DFT-PBEsol run on orthorhombic scandium cobalt carbide (ScCoC2) [Amm2, no. 38] finished: formation energy from the elements = -0.41 eV atom⁻¹